Computed values

Crystal & Case & Functional & WBI(In–O_leaving) & IAO partial charge of the central In [e] & Charge of the departing O atom in the intrinsic atomic orbital basis [e] \\
\hline
transition state 2 along the aqueous HCl pathway cleaving In-O in In(OH)2(H2O)-OSi(OH)3, a cluster representing a silicate of In & 3 further explicit waters, etchant at 1 mol/L, its parts already together, a path on which the metal first binds the new group; at this point: 2 H transfers & ωB97M-V/SMD//B3LYP-D4 & 0.28 & 1.46 & -0.92 \\
TS2 for cleavage of the In–O bond of the In2O3 model cluster InF2(H2O)-OIn(OH)2(H2O) by H3PO4 in water & 3 further explicit waters, etchant at 1 mol/L, a path on which the metal first binds the new group; at this point: In-O breaks and H transfer & ωB97M-V/SMD//B3LYP-D4 & 0.20 & 1.60 & -0.76 \\